Simulation summary

- Hf2NiP in P21/m: r²SCAN (remark: −2.34 eV and −2.74 eV on other faces) DFT-r2SCAN adsorption energy of atomic oxygen -2.57 eV